Q: What does PET-OMat-S (machine-learned potential) give for Co2NiGe6 (P-3m1)?
A: The formation energy is -0.16 eV per atom.

Task: estimate the r²SCAN result for W2Si3Ge (Amm2).
Answer: calculated band gap 0.00 eV